Simulation summary

Task: estimate the revPBE result for Mo2NbV (P2/m, monoclinic).
Answer: D(E) averaged from about 0.2 eV below to about 0.2 eV above E_F 0.788 states/eV per atom and Fermi-surface average of v_F 4.921 10⁵ m/s

Task: estimate the r²SCAN result for ZrHf2O6 (Immm, orthorhombic) (under 3 GPa).
Answer: cell volume per atom 10.6 Å³/atom

Task: estimate the CHGNet 0.3.0+D3(BJ) (machine-learned potential) result for NbScCa2O6 (I4/m, tetragonal) (remark: without LO-TO splitting).
Answer: highest phonon wavenumber at q = 0 (without LO–TO splitting) 853 cm⁻¹

Task: estimate the PBE+D3(BJ) result for 1T-HfS2 (P-3m1) (-2% biaxial strain in the (0001) plane).
Answer: a 3.533 Å, length of lattice vector c 5.788 Å, density 6.439 g cm⁻³, mean nearest-neighbour distance 2.526 Å, shortest Hf–X distance (X in the first shell) 2.526 Å and distance from Hf to its farthest first-shell neighbor 2.526 Å
In experiments on unstrained HfS2 (CdI2 type, P-3m1), a = 3.632 Å. In experiments on unstrained HfS2 (hexagonal, P-3m1), the density is 6.03 g/cm³ (theoretical density).